Computed values

PBE0 gives LiReO4 [I41cd] a calculated bandgap energy of 6.76 eV.
HSE predicts that tetragonal AlRh4Ti5 [P4/mmm, no. 123] has a calculated bandgap energy of 0.00 eV.
HSE gives rhombohedral F3K2LiMoO3 [R3, no. 146] a calculated bandgap energy of 5.62 eV.
GGA-PBEsol gives orthorhombic Co2FeZr2 [Immm, no. 71] a calculated bandgap energy of 0.00 eV.